Simulation summary

Q: What does ωB97X-D3(BJ) give for the homogeneous gas-phase protolytic reaction between WCl5 and CH3CH2OH producing W(CH3CH2O)Cl4 and HCl?
A: The reaction entropy at 298 K and 1 bar is -11.6 J/(mol K) and the zero-point contribution to the reaction enthalpy is -9.5 kJ/mol.

Q: What does ωB97X-D3(BJ) give for the gas-phase protolysis TaH(CH3)3Cl + H2 → TaH2(CH3)3 + HCl?
A: The reaction entropy at 298 K and 1 bar is 40.9 J/(mol K) and the zero-point contribution to the reaction enthalpy is -0.6 kJ/mol.

Q: What does ωB97X-D3(BJ) give for the homogeneous gas-phase protolytic reaction between Ti(NH2)2I2 and NH3 producing Ti(NH2)3I and HI?
A: The reaction entropy at 298 K and 1 bar is -7.6 J/(mol K) and the zero-point contribution to the reaction enthalpy is -11.5 kJ/mol.

Task: estimate the ωB97X-D3(BJ) result for the gas-phase protolysis TiCpCl3 + CH3OH → Ti(CH3O)CpCl2 + HCl.
Answer: reaction entropy at 298 K and 1 bar -30.5 J/(mol K)

Q: What does ωB97X-D3(BJ) give for the ligand redistribution ScBr3(g) + TiCl4(g) → ScBr2Cl(g) + TiBrCl3(g)?
A: The reaction entropy at 298 K and 1 bar is 21.4 J/(mol K) and the zero-point contribution to the reaction enthalpy is -0.2 kJ/mol.

Task: estimate the ωB97X-D3(BJ) result for the gas-phase ligand exchange Rh(acac)(cod) + SiH3N(CH3)2 → Rh(N(CH3)2)(cod) + SiH3OC(CH3)(CHC(CH3)(O)) (acac: acetylacetonate, cod: 1,5-cyclooctadiene).
Answer: reaction entropy at 298 K and 1 bar 14.6 J/(mol K) and zero-point contribution to the reaction enthalpy -3.8 kJ/mol

Q: What does ωB97X-D3(BJ) give for the gas-phase ligand exchange Ni(acac)2 + SiH3N(CH3)2 → Ni(N(CH3)2)(acac) + SiH3OC(CH3)(CHC(CH3)(O)) (acac: acetylacetonate) (remark: a ground state's spin is unsure)?
A: The reaction entropy at 298 K and 1 bar is 6.6 J/(mol K) and the zero-point contribution to the reaction enthalpy is 0.7 kJ/mol.

Task: estimate the ωB97X-D3(BJ) result for the gas-phase protolysis WO2Cl2 + (CH3)3CNH2 → WO2((CH3)3CNH)Cl + HCl.
Answer: reaction entropy at 298 K and 1 bar -25.8 J/(mol K) and zero-point contribution to the reaction enthalpy -11.7 kJ/mol

Task: estimate the ωB97X-D3(BJ) result for the homogeneous gas-phase protolytic reaction between BH2Br and H2 producing BH3 and HBr.
Answer: reaction entropy at 298 K and 1 bar 10.5 J/(mol K) and zero-point contribution to the reaction enthalpy 4.2 kJ/mol

Q: What does PBE0-D3(BJ) give for the gas-phase reaction Hf(NiPr2)(OMe)3 → Hf(OMe)3 + NiPr2 (remark: not checked against measurements)?
A: The reaction entropy at 298 K and 1 bar is 207 J/(mol K).

Task: estimate the ωB97X-D3(BJ) result for the formation of RhH(SH)Cl3 from RhCl3 and H2S by gas-phase oxidative addition (remark: a ground state's spin is unsure; a species has a lower, rearranged form).
Answer: reaction entropy at 298 K and 1 bar -137.2 J/(mol K) and zero-point contribution to the reaction enthalpy 6.9 kJ/mol

Task: estimate the ωB97X-D3(BJ) result for the protolytic cleavage of a ligand from NbI5 by CH3CH(CH3)OH yielding Nb(CH3CH(CH3)O)I4 and HI in the gas phase.
Answer: reaction entropy at 298 K and 1 bar -26.0 J/(mol K) and zero-point contribution to the reaction enthalpy -11.6 kJ/mol

Task: estimate the ωB97X-D3(BJ) result for the ligand redistribution MoH3Cl2(g) + SiH4(g) → MoH4Cl(g) + SiH3Cl(g).
Answer: reaction entropy at 298 K and 1 bar 14.4 J/(mol K) and zero-point contribution to the reaction enthalpy 0.2 kJ/mol

Task: estimate the ωB97X-D3(BJ) result for the gas-phase abstraction Zr(N(CH3)2)4 + CH3 → Zr(CH3NCH2)(N(CH3)2)3 + CH4.
Answer: reaction entropy at 298 K and 1 bar -7.5 J/(mol K) and zero-point contribution to the reaction enthalpy 6.9 kJ/mol

Q: What does ωB97X-D3(BJ) give for the gas-phase oxidative addition RhH(CO)3 + CH3CH2I → RhH(C2H5)I(CO)3?
A: The reaction entropy at 298 K and 1 bar is -182.1 J/(mol K) and the zero-point contribution to the reaction enthalpy is 8.4 kJ/mol.

Q: What does ωB97X-D3(BJ) give for the gas-phase reaction Ru(cyclo[CHCHCHCHN])(EtCp) + Si(OH)3(Si(OH)3) → Ru(cyclo[CHCHCHCHN])(Si(OH)3) + Si(OH)3(cyclo[C(CH2CH3)CHCHCHCH]) (second reactant: a molecular model of an oxygen vacancy, which is an Si-Si bond; surface modeled: silica) (remark: the new group bends back onto the metal, which a surface may not allow)?
A: The reaction entropy at 298 K and 1 bar is 15.5 J/(mol K) and the zero-point contribution to the reaction enthalpy is -3.9 kJ/mol.

Task: estimate the ωB97X-D3(BJ) result for the ligand redistribution ReCl5(g) + Al(CH3)3(g) → Re(CH3)Cl4(g) + Al(CH3)2Cl(g).
Answer: reaction entropy at 298 K and 1 bar 19.9 J/(mol K) and zero-point contribution to the reaction enthalpy 3.5 kJ/mol

Q: What does ωB97X-D3(BJ) give for the gas-phase reaction between YCl3 and SiCl3 yielding YCl2 and SiCl4 by abstraction?
A: The reaction entropy at 298 K and 1 bar is -19.4 J/(mol K) and the zero-point contribution to the reaction enthalpy is 3.1 kJ/mol.

Task: estimate the ωB97X-D3(BJ) result for the ligand redistribution WH2(O)F2(g) + AlH3(g) → WH3(O)F(g) + AlH2F(g).
Answer: reaction entropy at 298 K and 1 bar 13.0 J/(mol K) and zero-point contribution to the reaction enthalpy 5.4 kJ/mol

Q: What does PBE0-D3(BJ) give for the gas-phase reaction HfH(OMe)3 → Hf(OMe)3 + H (remark: not checked against measurements)?
A: The reaction entropy at 298 K and 1 bar is 128 J/(mol K).

Task: estimate the ωB97X-D3(BJ) result for the insertion Pt(CH3)2(CO)2(g) + SiCl2(g) → Pt(SiCl2CH3)(CH3)(CO)2(g).
Answer: reaction entropy at 298 K and 1 bar -176.8 J/(mol K) and zero-point contribution to the reaction enthalpy 6.4 kJ/mol

Task: estimate the ωB97X-D3(BJ) result for the protolytic cleavage of a ligand from AlH(CH3)2 by (CH3)3CNH2 yielding Al((CH3)3CNH)(CH3)2 and H2 in the gas phase.
Answer: reaction entropy at 298 K and 1 bar -60.1 J/(mol K) and zero-point contribution to the reaction enthalpy -14.5 kJ/mol

Task: estimate the ωB97X-D3(BJ) result for the gas-phase ligand exchange WCl5 + GeH4 → WHCl4 + GeH3Cl.
Answer: reaction entropy at 298 K and 1 bar 35.7 J/(mol K) and zero-point contribution to the reaction enthalpy 4.4 kJ/mol

Q: What does ωB97X-D3(BJ) give for the gas-phase oxidative addition MoHCp(CO)2 + H2O → MoH2Cp(OH)(CO)2?
A: The reaction entropy at 298 K and 1 bar is -151.9 J/(mol K) and the zero-point contribution to the reaction enthalpy is 2.8 kJ/mol.

Q: What does ωB97X-D3(BJ) give for the ligand redistribution WH(O)2Cl(g) + AlH3(g) → WH2(O)2(g) + AlH2Cl(g)?
A: The reaction entropy at 298 K and 1 bar is 6.5 J/(mol K) and the zero-point contribution to the reaction enthalpy is 4.2 kJ/mol.

Q: What does ωB97X-D3(BJ) give for the gas-phase ligand exchange Ti(CH3)Cl3 + SiH(CH3)3 → TiHCl3 + Si(CH3)4?
A: The reaction entropy at 298 K and 1 bar is -14.1 J/(mol K) and the zero-point contribution to the reaction enthalpy is -0.1 kJ/mol.

Task: estimate the ωB97X-D3(BJ) result for the gas-phase oxidative addition Mo(EtCp)2 + Si2H6 → Mo(EtCp)2(SiH3)2.
Answer: reaction entropy at 298 K and 1 bar -209.1 J/(mol K) and zero-point contribution to the reaction enthalpy 19.6 kJ/mol

Task: estimate the ωB97X-D3(BJ) result for the gas-phase insertion Ti(CH3)2Cp2 + SiCl2 → Ti(SiCl2CH3)(CH3)Cp2.
Answer: reaction entropy at 298 K and 1 bar -191.0 J/(mol K) and zero-point contribution to the reaction enthalpy 10.5 kJ/mol

Task: estimate the ωB97X-D3(BJ) result for the gas-phase reaction Al(CH3CH(CH3)O)(CH3)2 + Si(OH)2(OSiH3)2 → Al(OSi(OH)(OSiH3)2)(CH3)2 + CH3CH(CH3)OH (second reactant: a molecular model of a geminal silanol; surface modeled: silica) (remark: the pair has a much lower bound form, so the molecule may stay on the site instead; the new group bends back onto the metal, which a surface may not allow).
Answer: reaction entropy at 298 K and 1 bar -33.0 J/(mol K) and zero-point contribution to the reaction enthalpy 3.9 kJ/mol

Task: estimate the ωB97X-D3(BJ) result for the reaction of Hf(N(CH3)2)4 with Al(CH3)3 in the gas phase to give Hf(N(CH3)2)3(CH3) and Al(N(CH3)2)(CH3)2.
Answer: reaction entropy at 298 K and 1 bar -6.9 J/(mol K) and zero-point contribution to the reaction enthalpy 4.2 kJ/mol

Q: What does ωB97X-D3(BJ) give for the gas-phase oxidative addition of Si2H6 to Ir(Me-amd)(CO), giving Ir(Me-amd)(SiH3)2(CO) (Me-amd: N,N'-dimethylacetamidinate)?
A: The reaction entropy at 298 K and 1 bar is -181.2 J/(mol K) and the zero-point contribution to the reaction enthalpy is 8.4 kJ/mol.

Task: estimate the ωB97X-D3(BJ) result for the gas-phase abstraction Pt(CH3)2(cod) + F → Pt(cyclo[CH2CH2CHCHCH2CHCHCH])(CH3)2 + HF (cod: 1,5-cyclooctadiene).
Answer: reaction entropy at 298 K and 1 bar 31.0 J/(mol K) and zero-point contribution to the reaction enthalpy -12.8 kJ/mol